Computed values

| Crystal | Space group | System | experimental value | Method | Result |
|---|---|---|---|---|---|
| GeNb3C3Sn | Pmm2 | +1.5% biaxial strain in the (001) plane, other dimensions held | - | r2SCAN+rVV10 | DOS near EF (about ±0.2 eV) 0.461 states/eV per atom; strain energy per atom 6.618 meV per atom; average in-plane normal stress (+ tensile, − compressive) 4.114 GPa |
| Ga3PAs2 | P6_3mc | - | - | HSE06 | calculated band gap 1.59 eV |
| HgSnS2 | P4/mmm | - | - | vdW-DF2 | DOS near EF (about ±0.4 eV) 0.288 states/eV per atom; polycrystalline shear modulus in the Voigt-Reuss-Hill approximation 19.80 GPa; E_VRH 52.10 GPa; ω_max(Γ) of the simulation cell 194.4 cm⁻¹; Hill-averaged Poisson ratio 0.315 |
| In4PAsSb2 | P-4m2 | - | - | HISS+SOC | average volume per atom 30.2 Å^3/atom |
| YRhGe3 | I4mm | - | - | LDA | average volume per atom 18.1 Å^3/atom |
| YAl2N3 | Cmc2_1 | on the lattice of InAl2N3 | - | HISS | calculated lowest direct band-gap energy E_dir 4.598 eV |
| In2BiSbS6 | Pmn2_1 | +0.75% biaxial strain in the (100) plane | - | MACE-MPA-0 (machine-learned potential) | minimum optical phonon frequency ω_min at the Γ point (imaginary modes negative) 13.20 cm⁻¹ |
| PbRuTeO6 | P312 | at 5 GPa | - | CAM-B3LYP | calculated band gap 5.10 eV |
| Ga5Al3Sb7As | Pm | - | - | PET-OMAD-S (machine-learned potential) | E_f -0.13 eV/atom |
| LaYBiSe | Cm | - | - | r²SCAN | lattice constant a 7.621 Å; unit-cell edge length b 4.395 Å; unit-cell parameter c 7.613 Å; crystallographic density Dx 7.126 g cm⁻³; average nearest-neighbor distance 3.045 Å; mean bond length at the Se site for 6-fold coordination 3.043 Å |
| zinc metasilicate | C2/m | - | ZnSiO3 (high-pressure P21/c clinopyroxene): bulk modulus = 68 GPa (K0 of high-pressure phase) | PBEsol | B0 180 GPa |
| Sb2S2Se | R-3m | - | - | optB86b-vdW | C13 20.58 GPa; C33 38.65 GPa; C44 23.79 GPa; Hill-averaged Poisson ratio 0.238 |
| BaAu2P4 | Fddd | -1% biaxial strain in the (010) plane | - | HSE06 | calculated band gap 0.67 eV |
| PbHg2TeSSe | P2_1 | - | - | PBEsol | crystallographic density Dx 7.652 g cm⁻³; average nearest-neighbor distance 2.653 Å; lattice constant a 6.992 Å; unit-cell edge length b 6.979 Å; unit-cell parameter c 8.282 Å; conventional unit-cell parameter β 114.5 ° |
| YSc3In4 | I4/mmm | - | - | SevenNet-l3i5 (machine-learned potential) | B0 65 GPa |
| ZrZn2Sb | I-4m2 | - | - | PBEsol | intrinsic resistivity at 300 K 23.8 μΩ·cm |